- GeTe (space group R3m), polar rhombohedral structure, in tension along [2-1-13], other stresses relaxed: r2SCAN meta-GGA volume change (at 10% tensile strain) 7.0 %, volume change (at 11.2% tensile strain) 7.9 %, volume change (at 12.5% tensile strain) 8.8 %, volume change (at 15% tensile strain) 10.5 %
- the reaction Ru(cyclo[CCHCHCHCHCH])(chd)* → Ru(chd)* + cyclo[CCHCHCHCHCH]* on Al/Ru-terminated RuAl(110), chd: 1,3-cyclohexadiene: harmonic transition-state theory on optB88-vdW//rev-vdW-DF2 (remark: the same calculation in rev-vdW-DF2 missed its lab check on barriers) log10 of the backward rate constant in s⁻¹ (300 °C, per site at unit coverages) 5.0
- hafnium diboride (HfB2) (space group P6/mmm, hexagonal), Cl_{i} defect, Cl absorbed from Cl2 gas into its preferred site, coordinated to 2 B: r2SCAN meta-GGA (remark: not checked against measurements) solution energy (without zero-point energy) 12.32 eV, solution energy (with zero-point energy) 12.41 eV
- isolated In adatom on H-covered Ru(0001) (1 ML H, fcc sites): transition-state theory on rev-vdW-DF2 with r2SCAN+rVV10's prefactor (remark: the same calculation in r2SCAN+rVV10 missed its lab check on barriers; only a scale, as the barrier is under 3 kT) rate per path of hopping in the easiest direction (25 °C) 9.5e+10 s⁻¹, rate per path of hopping in the easiest direction (100 °C) 1.6e+11 s⁻¹, rate per path of hopping in the easiest direction (250 °C) 2.8e+11 s⁻¹, rate per path of hopping in the easiest direction (400 °C) 3.8e+11 s⁻¹
- O vacancy with 2 N in place of 2 O beside it near the interface of orthorhombic Hf0.5Zr0.5O2(100) on amorphous Al2O3, 0.7 Å into the a-Al2O3 from interface 1: HSE06 hybrid DFT (remark: one site in one model) net spin moment (charge state +1) 1 μB, largest Hirshfeld spin of one atom, on N (charge state +1) 0.74 μB
- Q³ α-cristobalite SiO2(101) surface (4.9 SiOH nm⁻²), band of the Si-O stretch of O bonded to Hf and Si (mixed with the Hf-O stretch of O bonded to Hf and Si; one mode per cell) at the reacting site after the step Hf-O-H* + HfCl4 → Hf-O-HfCl3* + HCl (earlier: HfCl4 binds at O-H and loses Cl as HCl, then H2O replaces the grafted group's Cl with OH, releasing HCl (three times)), 1.6 nm² per periodic cell: rev-vdW-DF2 (remark: not checked against measurements; the product may have lower forms) infrared intensity (per cell, field normal to the surface) 310 km/mol
- CHCC on the (100) surface of rhodium: rev-vdW-DF2 (remark: this method missed its lab check) formation energy (against CH4(g) and H2(g)) 3.79 eV
- single W adatom on Cu(111) with Pt in a quarter of its top layer: r2SCAN+rVV10 (remark: not checked against measurements; the adatom is metastable, as it's lower once it enters or rearranges the surface; the added element's arrangement is assumed) hopping diffusion barrier in the easiest direction 0.197 eV, barrier for exchange with a surface atom 0.946 eV
- rutile germanium dioxide (space group P42/mnm, tetragonal), N_{O}-N_{O} pair, charge +2, C1 symmetry, local vibrational mode: the only one found about its light atoms, mainly a stretch of N-N: r2SCAN meta-GGA (remark: its lab check passed, but had no case like this) isotope shift of the harmonic wavenumber (¹⁵N in place of ¹⁴N at both of the defect's N) -54.4 cm-1
- H-covered Ge(100)-(2×1) at 1 ML (one H per dimer atom), reaction Ge-H* + Hf(NEtMe)4 → Ge-NEtMe* + HfH(NEtMe)3 (ligand's swap with surface hydrogen), in-plane supercell area 1.28 nm²: RPBE//r2SCAN+rVV10 (remark: not checked against measurements) overall barrier (largest rise from any state to a later one, desorption included) 2.43 eV
- wurtzite gallium nitride (space group P63mc, hexagonal), Be_{Ga}-Al_{Ga} pair, charge -1, atom: Be with 4 N at 1.82 to 1.85 Å, part of the defect: r2SCAN meta-GGA Bader charge of Be (ground state) 1.71 e
- H/Si(111) at a coverage of one H on every top-layer Si atom, etch step (*Si)3Si• + ClF3(g) → (*Si)3SiF + ClF2(g) (the dangling bond taking F from ClF3), A_cell = 1.15 nm²: RPBE//r2SCAN+rVV10 (remark: not checked against measurements; a structure isn't fully relaxed; other bonds change too) reaction energy (from the separated reactants to the separated products) -3.58 eV
- gaseous Mo(NH2)4Cl: ωB97M-V//ωB97X-D3(BJ) ground-state spin multiplicity 2
- platinum dialuminide (PtAl2) (space group Fm-3m, cubic), vacancy-mediated gallium diffusion, occupying the Al lattice site, associated with a missing Al atom: RPBE on r2SCAN geometries (remark: the same calculation in r2SCAN missed its lab check) activation energy of diffusion at a fixed vacancy concentration 0.83 eV
- amorphous oxide of In and Zn in the atomic ratio 1:5, O atom (bonded to 4 Zn; 3.53 Å from the defect) at an O vacancy (charge +2; the missing O was bonded to 4 Zn; nearest metals Zn at 1.9 Å, Zn at 2.2 Å, Zn at 2.5 Å, Zn at 2.5 Å and Zn at 3.3 Å): r2SCAN meta-GGA (remark: not checked against measurements; a learned potential made the glass; without the cell's charged background, about 0.2 eV higher per unit of positive charge; with the core hole its sign may differ) initial-state O 1s binding-energy shift (relative to its element's mean in the defect-free film) 0.47 eV, initial-state O 1s binding-energy shift (relative to the same atom without the defect) 0.13 eV
- O vacancy near the interface of monoclinic ZrO2(001) on amorphous SiO2, m-ZrO2, d = 0.5 Å from interface 2, site with 1 Si and 2 Zr neighbours: r2SCAN meta-GGA (remark: one site in one model; a nearby site is lower; a lower state of another sort isn't counted; the same calculation in HSE06 missed its lab check) effective correlation energy U (charge +1) -1.10 eV
- fluorinated m-HfO2(-111) with 18.3 F/nm², reaction Hf(THF)* + THF(g) → Hf(THF)2* at a top Hf atom (originally bonded to 6 F; already out on the surface, 6.3 Å from its lattice site), surface: rebuilt, cell area: 1.31 nm²: r2SCAN+rVV10 (remark: not checked against measurements; a state may be metastable; the surface has many rebuilt forms, and lower ones may exist; the surface is metastable, as it has a lower form) reaction energy of the ligand's uptake -1.73 eV
- reaction WCl6* + H* → WCl5* + HCl* on Si-terminated tetragonal WSi2(112) precovered with 7.2 H per nm², slab cell with a surface area of 1.24 nm²: r2SCAN+rVV10//rev-vdW-DF2 (remark: the same calculation in rev-vdW-DF2 missed its lab check on clean surfaces' barriers; the layer rearranges into a higher form than its reference, and a lower one may exist; the clean surface's value is doubtful) energy of the transition state less that on the clean surface, both relative to the gas 1.50 eV
- cleavage of the Ge–O bond by HCl in water for the GeH(SiH3)2-OH cluster model of SiGe, 3 more waters included explicitly, 1 mol dm⁻³ etchant with its components already associated, proceeds associatively: B3LYP-D4/C-PCM (remark: this method missed its lab check) Gibbs energy rise at 25 °C (between the two points that set ωB97M-V's barrier) 20.4 kJ/mol
- Sn on Ga's site with added H near the interface of amorphous HfO2 on amorphous InGaZnO4, 1.2 Å into the amorphous InGaZnO4 from interface 1: r2SCAN meta-GGA (remark: one site in one model; includes a wider rearrangement of the stack; an unsure charge correction; not checked against measurements) binding energy (positive if bound) relative to interstitial H 5.8 Å into the amorphous InGaZnO4 (Fermi level at the VBM of amorphous InGaZnO4) -0.23 eV, binding energy (positive if bound) relative to interstitial H 5.8 Å into the amorphous InGaZnO4 (Fermi level at mid-gap of amorphous InGaZnO4) -0.23 eV, binding energy (positive if bound) relative to interstitial H 5.8 Å into the amorphous InGaZnO4 (Fermi level at the CBM of amorphous InGaZnO4) -0.23 eV
- 3C-silicon carbide (space group F-43m, cubic), substitutional vanadium on the silicon site, 3C polytype, charge 0, spin 1/2, about D2d symmetry, nucleus: Si with 4 C at 1.88 to 1.89 Å, 3.09 Å from the atom with the most spin, mean of 4 alike: HSE06 hybrid DFT (remark: the isotropic part lacks core polarization) principal ²⁹Si hyperfine value (smallest in size) 0.25 MHz, principal ²⁹Si hyperfine value (middle in size) -0.47 MHz, principal ²⁹Si hyperfine value (largest in size) -1.35 MHz
- gas-phase ion-pair formation e⁻ + BMe2(Me-amd) → BMe(Me-amd)⁺ + CH3⁻ + e⁻, Me-amd: N,N'-dimethylacetamidinato: CCSD(T)//ωB97X-D3(BJ) (remark: not checked against measurements) thermochemical threshold energy at 0 K 8.52 eV
- an O vacancy near the interface of amorphous Al2O3 on ZnO(11-20), 2.3 Å into the ZnO from interface 1, at a site bonded to 4 Zn: HSE06 hybrid DFT (remark: one site in one model; this method missed its lab check) effective correlation energy U (charge +1) -0.53 eV
- NiCl2 on Al/Ni-terminated NiAl(110) in the presence of preadsorbed nickel (22.4 × 10¹⁴ atoms/cm²), slab cell with a surface area of 0.94 nm²: RPBE//rev-vdW-DF2 (remark: the same calculation in rev-vdW-DF2 missed its lab check on clean surfaces; the surface itself rearranges; the layer rearranges into a higher form than its reference, and a lower one may exist; an adsorbed state may be short-lived) adsorption energy (negative if bound) -3.62 eV, change in adsorption energy from the clean surface (positive if weaker) -1.62 eV
- hydroxyl-covered wurtzite-type ZnO(0001) bearing 5.6 bridge-bonded OH groups per square nanometer, N atom (in C6H15InN; bonded to 3 C; accepting an H bond from O) of the adsorbed product of the step O-H* + InMe2(dmp) → O-InMe(dmp)* + CH4 (dmp = 3-dimethylaminopropyl), surface coverage 0.92 nm⁻²: r2SCAN ΔSCF on r2SCAN+rVV10 geometries (remark: its lab check passed, but had no case like this; the slab has an unscreened polarization field; the slab's own field lowers the top's lines by roughly 0.2 eV against the substrate's; the product may have lower forms) core-level N 1s binding energy (from the vacuum level of the adsorbate-free surface, calibrated to one measured line) 403.11 eV
- additional Cl atom in a-Ta50C25N25, in one cell, at the highest saddle of the easiest endless path, with nearby atoms Ta 2.29, Ta 2.32, C 2.40, Ta 2.41, C 2.54, C 2.59, N 2.59, C 2.62 Å away, without zero-point energy: RPBE on rescaled r2SCAN geometries (remark: not checked against measurements; a site's energy may be too low, if the glass itself settled; a most stable site has a host atom moved to another place, and a lower one may have been missed; for H in metallic glasses such barriers are mostly above the measured ones; a learned potential made the glass) activation energy of diffusion 4.24 eV
- interstitial H near the orthorhombic HfO2(100)/amorphous SiO2 interface, 4.0 Å into orthorhombic HfO2 from interface 2, bonded to 1 O in charge state +1 and to 3 Hf in charge state -2: TASK (remark: one site in one model; shallow levels aren't counted) stable charge with the Fermi level at the VBM of orthorhombic HfO2 1 e, stable charge with the Fermi level at the CBM of orthorhombic HfO2 -1 e
- the gas-phase dissociative electron attachment e⁻ + Y(NCO)3 → Y(NCO)2⁻ + NCO: r2SCAN-D4//ωB97X-D3(BJ) (remark: not checked against measurements) thermochemical threshold energy at 0 K 3.88 eV
- Al(CH3)2Cl* → Al(CH3)Cl* + CH3* over Al3Sc(111) terminated by Al and Sc, cyclopentadienyl precoverage 3.0 nm⁻², slab cell with a surface area of 2.03 nm²: harmonic transition-state theory on RPBE//rev-vdW-DF2 (remark: the surface itself rearranges; may include a further rebuilding of the surface; may be too fast, as any rise to the separated fragments isn't counted; the reactant is unbound in this method, so this means little) log10 of the forward rate constant in s⁻¹ (200 °C) 0.2, log10 of the forward rate constant in s⁻¹ (300 °C) 2.2, log10 of the forward rate constant in s⁻¹ (400 °C) 3.7
- monoclinic ZrO2 (space group P21/c), Ga on Zr's site next to a vacancy of O, charge -2, spin 1/2, on the O site with 3 Zr at a mean 2.09 Å, about C1 symmetry, nucleus: Zr with 7 O at 2.09 to 2.27 Å, 3.36 Å from the atom with the most spin: PBEsol on HSE06 geometries net spin on the atom (in its Voronoi cell) 0.092 electrons
- Al(CH3CH(CH2)CH3)2F adsorbed on Al-terminated Ni2Al3(10-11): detailed balance with unit sticking on r2SCAN+rVV10//rev-vdW-DF2 (remark: the same calculation in rev-vdW-DF2 missed its lab check on binding energies) log10 of the desorption rate constant in s⁻¹ (200 °C) -5.4, log10 of the desorption rate constant in s⁻¹ (300 °C) -1.2, log10 of the desorption rate constant in s⁻¹ (400 °C) 1.8
- vapor-phase ligand metathesis of Si(OCH3)4 with GeH4 giving SiH(OCH3)3 and GeH3OCH3: r2SCAN-D4//ωB97X-D3(BJ) (remark: not checked against measurements) reaction enthalpy at 298 K 102.8 kJ/mol